With hybrid DFT (HSE06), we obtain for Sc incorporated on the Si sublattice paired with F at an interstitial site in 4H-SiC (4H polytype, charge -1, spin 1/2, on the quasi-cubic site of Si, about C1 symmetry, nucleus: Si with 1 F at 1.88 Å and 4 C at 1.89 to 1.97 Å, 1.92 Å from the atom with the most spin) (remark: this charge is never the stable one; the isotropic part lacks core polarization) a Si-29 contact hyperfine constant of 27.6 MHz and an anisotropic ²⁹Si hyperfine constant b (A∥ = a + 2b) of -0.69 MHz.